First-principles data

crystal, symmetry, system, method, remark, result
monoclinic InB2N3, C2/m, -, rVV10, doubtful: the gap is so narrow that the bands may be crossed or inverted, calculated smallest direct gap 0.020 eV
B2NSb, R3m, -, RPBE, doubtful: it includes the strain energy of another functional's geometry, formation energy 0.86 eV/atom
rhombohedral Fe2OSe, R-3m, -, LDA, not the ground state, net magnetic moment 1.50 μB/atom
Hf2ZrTiO8, Cmmm, -2.4% biaxial strain in the (010) plane, LDA, -, calculated smallest direct gap 2.667 eV
cubic Rb2KAsF6, Fm-3m, on the lattice of Rb2KInF6, r²SCAN, -, mean distance to the nearest neighbour 2.334 Å; mean distance from the As site to its 6 nearest neighbours 2.052 Å
trigonal In5GaP6, P3m1, -, PET-OMat-S (machine-learned potential), -, formation energy -0.24 eV/atom
monoclinic P2S3, P21/c, -, PBE+D3(BJ), -, density 2.435 g/cm³; mean distance to the nearest neighbour 2.136 Å; lattice constant a 5.206 Å; lattice constant b 12.83 Å; lattice constant c 8.017 Å; β of the conventional cell 126.3 °
GeP, -, 2D sheet, HSE06, -, electron affinity 3.62 eV